DFT results

* Mn3W3Si2 (R32, rhombohedral): DFT-LDA (remark: doubtful: it includes the strain energy of another functional's geometry) energy of mixing ΔE_mix (reference states: Mn3Si and W3Si, both in space group Pm-3n) 5.355 meV/atom